Se-site-doped 2H-WSe₂ (P63/mmc) with an atomic ratio Br/(Se + Br) of 1.56% (5.0×10²⁰ cm⁻³), bulk layered structure, periodically repeated neutral impurities, r2SCAN+rVV10 lattice of the pure host, spin-orbit coupling not included by LAK on r2SCAN+rVV10 geometries (remark: not checked against measurements) -> Br contribution to the conduction band minimum 2.3 %, difference in conduction band edge energy between spin channels (minority minus majority) 0.038 eV